DFT results

compound	symmetry	theory	remark	highest Γ-point phonon frequency [cm⁻¹]
Ca4N2HBr	R-3m	PBEsol	without LO-TO splitting	796